Within HSE06 ΔSCF on r2SCAN+rVV10 geometries, a Te atom (in C5H14OSbSiTe; bonded to Si and Sb) of the adsorbed product of the step O-Sb(OEt)2* + Te(SiMe3)2 → O-Sb(OEt)(Te(SiMe3))* + SiMe3(OEt) (earlier: Sb(OEt)3 binds at O-H and loses OEt as EtOH) on α-cristobalite SiO2(101) with 4.9 single silanols per nm² (coverage 0.61 per nm²) (remark: its lab check passed, but had no case like this; its calibration, in a metal, may not carry over; the product may have lower forms; less sure, as electrons probably drifted into a level that the hole pulls down) is found to have a core-level Te 3d5/2 binding energy (from the vacuum level of the adsorbate-free surface, calibrated to one measured line) of 578.59 eV.